Calculated properties

crystal  space group  functional  result
trigonal InBPAs  P3m1  DFT (LDA)  single-crystal elastic constant C33 248.8 GPa; single-crystal elastic constant C44 41.14 GPa; Hill-averaged Poisson ratio 0.268; Vickers hardness (empirical model) 7.330 GPa; longitudinal wave speed cL in a polycrystal 5.447 km s⁻¹; polycrystalline transverse sound velocity 3.065 km s⁻¹
tetragonal AuPd2In  I4/mmm  DFT-PBEsol  single-crystal elastic constant C33 198.9 GPa; single-crystal elastic constant C44 73.39 GPa; intraband plasma frequency ωp (isotropic average) 6.587 eV; ab-plane unscreened plasma frequency 5.668 eV; c-axis Drude plasma frequency 8.120 eV; bulk resistivity × MFP, directional mean 11.72 10⁻¹⁶ Ω m²
tetragonal NaK3S2  P-4m2  GAM  single-crystal elastic constant C33 37.08 GPa; single-crystal elastic constant C44 1.13 GPa; Hill-averaged Poisson ratio 0.388; longitudinal wave speed cL in a polycrystal 3.844 km s⁻¹; polycrystalline transverse sound velocity 1.645 km s⁻¹; θD from elastic constants 173.6 K
tetragonal CaRu2GeP  I4mm  DFT-HSE06  single-crystal elastic constant C33 158.4 GPa; single-crystal elastic constant C44 64.27 GPa; Hill-averaged Poisson ratio 0.228; longitudinal wave speed cL in a polycrystal 5.805 km s⁻¹; polycrystalline transverse sound velocity 3.447 km s⁻¹; θD from elastic constants 443.8 K